DFT results

PBE predicts that the (100) surface plane of LaMnFeGe₂ (I-4m2) (slab thickness = 6.2 Å) has an average DOS within approximately ±0.2 eV of the Fermi level of 0.727 states/eV per atom and a maximum atom-resolved spin moment of 2.958 μB.

PBEsol predicts that PtNiGeSi (Pmn2₁) has an average DOS within approximately ±0.2 eV of the Fermi level of 0.266 states/eV per atom.